Simulation summary

Task: estimate the DFT-r2SCAN result for YZnAl [P63/mmc].
Answer: D_calc 4.85 g/cm³, ΔE vs. competing phases 9 meV/atom, cohesion energy 3.57 eV atom⁻¹ and density of states at the Fermi level 0.56 per eV per atom

Task: estimate the DFT-r2SCAN result for a neutral N-site vacancy (V_N) in Zr4Sn2CN [Pmma] (N-rich chemical potentials).
Answer: ΔE_f 4.40 eV

Task: estimate the DFT-r2SCAN result for the (01-12) surface of Zr3N2 [R-3c] (remark: on (01−12), O next to Zr, H to N and Zr).
Answer: activation barrier E_a for H2O(ads) dissociation calculated with the r2SCAN functional 0.22 eV and E_TS for H2O dissociation in r2SCAN -0.783 eV

Task: estimate the DFT-r2SCAN result for SmFe2Co2B [Cmm2] (face: (1 0 1)) (remark: 31% if the elements aren't told apart).
Answer: percentage of total facet area from the dominant form in the equilibrium morphology 17 %

Task: estimate the DFT-r2SCAN result for ZrTi3As4 [P3m1].
Answer: D_calc 6.14 g/cm³, ΔE vs. competing phases 8 meV/atom, cohesion energy 5.01 eV atom⁻¹ and density of states at the Fermi level 0.44 per eV per atom

Task: estimate the the study of a defect in HSE06 (with r2SCAN's lattice and size correction) result for Te on Nb's site in GaNb(PO4)2(SO4) [Cc].
Answer: HSE06 donor ionization energy 2.78 eV, HSE06 acceptor ionisation energy of the defect, measured from the top of the valence band 1.69 eV and deepest defect energy level above the VBM or below the CBM, whichever is closer (DFT-HSE06) 1.69 eV

Task: estimate the BEEF-vdW, on RPBE's structures result for a (210)-oriented surface of TiPdSi [Pnma].
Answer: H adsorption energy (BEEF-vdW) -0.33 eV, S adsorption energy (BEEF-vdW) -2.17 eV and BEEF-vdW adsorption energy of H relative to that of S 1.84 eV

Task: estimate the r2SCAN+rVV10 result for Ta5Sb4 [I4/m].
Answer: equilibrium crystal shape (ECS) elongation 1.68, flatness of the equilibrium crystal shape 1, percentage of total facet area from the dominant form in the equilibrium morphology 60 %, weighted surface energy γ̄ (Wulff shape) 1.264 J/m², formation energy at a particle size of 5 nm 0.004 eV atom⁻¹ and sphericity (Wulff construction) 0.87

Q: What does DFT-r2SCAN give for K2Al2Sb2O7 [P-3m1]?
A: The rigidity modulus is 27 GPa and the E is 69 GPa.

Task: estimate the DFT-r2SCAN result for the (010) surface of Cu2ZnSiSe3S [Pc].
Answer: E_surf 0.28 J/m²

Q: What does DFT-r2SCAN give for a (100)-oriented surface of Cu3Sn4 [C2/m]?
A: The E_surf is 0.43 J/m².

Task: estimate the harmonic phonons (r2SCAN+U, with PBEsol+U's Born charges) result for Rb2NaCeF6 [Fm-3m].
Answer: r2SCAN+U frequency of the lowest zone-center optical mode (imaginary reported as negative) -74 1/cm, ω_max(Γ) (r2SCAN+U, no LO-TO splitting) 485 1/cm, lowest phonon frequency at cell-doubling wave vectors (r2SCAN+U, negative if imaginary) -71 1/cm, wavenumber of the largest imaginary mode at the r²SCAN+U level (written as negative, 0 if absent) -74 1/cm and maximum phonon frequency (r2SCAN+U) 485 1/cm